Simulation summary

HSE gives ordered Hg0.5Zn0.5S (space group Cm) a mean distance from Zn to its 4 nearest neighbours of 2.365 Å.

HSE predicts that MgZnPN3 (space group Cm) (2 + 2 superlattice) has a mean distance from Zn to its 4 nearest neighbours of 2.067 Å and a mean distance from Mg to its 4 nearest neighbours of 2.065 Å.